DFT results

With PBE, we obtain for Ga2NiLa (space group Cmmm) a maximum first-shell bond length around gallium of 2.584 Å.
Calculations on Ga5InP3As3 (space group Pm) (+2% [001] uniaxial strain) with PBEsol yield a maximum first-shell bond length around gallium of 2.478 Å and an average transverse strain of -0.505 %.
With PBE, we obtain for AlGaO3 (space group Cm) (ε_biax = +0.8% in the (001) plane) a maximum first-shell bond length around gallium of 2.123 Å and an εzz (z normal to the (001) plane) of -0.422 %.
Calculations on beta-HGaO2 (space group Pmn21) (-1% biaxial strain in the (001) plane) with r²SCAN (remark: doubtful) yield a maximum first-shell bond length around gallium of 2.128 Å.
Calculations on TaGaBa2O6 (space group P4/mmm) (ε_biax = +2.4% in the (100) plane) with PBEsol (remark: doubtful) yield a maximum first-shell bond length around gallium of 2.198 Å.
Calculations on Al4GaP5 (space group Imm2) (+1% [010] uniaxial strain) with r²SCAN yield a maximum first-shell bond length around gallium of 2.376 Å.
Calculations on Al3Ga2InN6 (space group Cm) (+3% [100] uniaxial strain) with PBEsol yield a maximum first-shell bond length around gallium of 1.993 Å and an average transverse strain of -0.746 %.
With PBEsol, we obtain for In3GaN4 (space group Cm) (+2.4% biaxial strain in the (100) plane) a maximum first-shell bond length around gallium of 2.070 Å and an εzz (z normal to the (100) plane) of -1.717 %.
Calculations on CuGaW2O8 (space group P2) (+1.5% biaxial strain in the (010) plane) with PBE yield a maximum first-shell bond length around gallium of 2.067 Å and an εzz (z normal to the (010) plane) of -1.450 %.
With LDA, we obtain for Ga2In2SeTe3 (space group Fmm2) (ε_biax = -0.75% in the (001) plane) a maximum first-shell bond length around gallium of 2.637 Å and an εzz (z normal to the (001) plane) of 0.552 %.
Calculations on Co4GaGe3 (space group Pmc21) (at 3 GPa) with PBE yield a maximum first-shell bond length around gallium of 2.945 Å and a relative volume change of -1.980 %.
With PBE+D3(BJ), we obtain for GaNbSe4 (space group P2/m) (+0.8% biaxial strain in the (100) plane) a maximum first-shell bond length around gallium of 2.766 Å and an εzz (z normal to the (100) plane) of -0.907 %.
Calculations on Al2Ga3ScN6 (space group Cm) (-0.75% [100] uniaxial strain) with PBE yield a maximum first-shell bond length around gallium of 2.013 Å and an average transverse strain of 0.197 %.
Calculations on Nb3Ga3N8 (space group Pm) (ε_biax = +2% in the (100) plane) with PBE yield a maximum first-shell bond length around gallium of 2.013 Å and an εzz (z normal to the (100) plane) of -2.065 %.
Calculations on AlGaN2 (space group Pmc21) with PBEsol yield a maximum first-shell bond length around gallium of 1.960 Å.
Calculations on GaInSTe (space group Fmmm) (pressurized to 4 GPa) with r²SCAN (remark: doubtful: the k-mesh, or the interpolation on it, may be too coarse) yield a maximum first-shell bond length around gallium of 3.772 Å and a relative volume change of -12.54 %.
With PBEsol, we obtain for β-Ga2O3 (space group C2/m) (-2% biaxial strain in the (100) plane) a maximum first-shell bond length around gallium of 2.048 Å and an εzz (z normal to the (100) plane) of 2.533 %.
With PBEsol, we obtain for Ga3InP3As (space group Cm) (ε_biax = -3% in the (001) plane) a maximum first-shell bond length around gallium of 2.458 Å and an εzz (z normal to the (001) plane) of 2.409 %.
Calculations on Ga2InSc3N6 (space group Cm) (ε_biax = -1.5% in the (001) plane) with PBEsol yield a maximum first-shell bond length around gallium of 2.253 Å and an εzz (z normal to the (001) plane) of 1.639 %.
With PBEsol, we obtain for AlGaAs2 (space group Cm) (+0.75% [100] uniaxial strain) a maximum first-shell bond length around gallium of 2.477 Å and an average transverse strain of -0.156 %.
Calculations on GaAlSc2O6 (space group Cm) (ε_biax = -1.2% in the (010) plane) with PBE yield a maximum first-shell bond length around gallium of 1.932 Å and an εzz (z normal to the (010) plane) of 0.660 %.
Calculations on δ-Ga3Ni5 (+2% [100] uniaxial strain) with PBE yield a maximum first-shell bond length around gallium of 2.812 Å and an average transverse strain of -0.796 %.
Calculations on Al3GaIn2N6 (space group Cm) (ε_biax = -2.4% in the (001) plane) with PBE yield a maximum first-shell bond length around gallium of 2.028 Å and an εzz (z normal to the (001) plane) of 1.834 %.
Calculations on GaScO3 (space group C2/m) (ε_biax = +1.2% in the (010) plane) with PBE yield a maximum first-shell bond length around gallium of 1.899 Å and an εzz (z normal to the (010) plane) of -0.673 %.
With r²SCAN, we obtain for AlGa2InSb4 (space group Pmm2) (pressurized to 6 GPa) a maximum first-shell bond length around gallium of 2.593 Å and a relative volume change of -8.985 %.
Calculations on Ga2InN2Sb (space group Imm2) (ε_biax = -1% in the (001) plane) with PBEsol yield a maximum first-shell bond length around gallium of 1.920 Å and an εzz (z normal to the (001) plane) of 0.780 %.
Calculations on Al2GaRu2Pt (space group Cmmm) with PBE yield a maximum first-shell bond length around gallium of 2.629 Å.
Calculations on GaIn2Te2Se (space group Immm) (-3% [010] uniaxial strain) with r²SCAN yield a maximum first-shell bond length around gallium of 2.967 Å and an average transverse strain of 0.705 %.
With PBE, we obtain for Ga2PAs (space group Pmc21) a maximum first-shell bond length around gallium of 2.486 Å.
Calculations on AlGa2N3 (space group Cm) (ε_biax = +0.75% in the (001) plane) with PBEsol yield a maximum first-shell bond length around gallium of 1.973 Å and an εzz (z normal to the (001) plane) of -0.569 %.
Calculations on GaAuSSe (space group Cm) (ε_biax = +1% in the (001) plane) with r²SCAN+D3(BJ) yield a maximum first-shell bond length around gallium of 2.551 Å and an εzz (z normal to the (001) plane) of -1.550 %.
With rev-vdW-DF2, we obtain for GaCuO2 (space group Cmc21) (ε_biax = +1.5% in the (001) plane) a maximum first-shell bond length around gallium of 2.019 Å and an εzz (z normal to the (001) plane) of -1.910 %.